We ran GGA-PBEsol on neutral hydrogen in an interstitial position in CaS [I4/mmm] (biaxially strained by -1.5% in the (001) plane, cell of 32 atoms) and found that its net spin magnetic moment per cell is 1 Bohr magnetons and its largest local spin magnetic moment μ_spin is 0.376 Bohr magnetons.

We ran GGA-PBE on a neutral Li interstitial in MnO [R-3m] (28-atom cell) and found that its net spin magnetic moment per cell is 0.969 Bohr magnetons and its largest local spin magnetic moment μ_spin is 4.604 Bohr magnetons.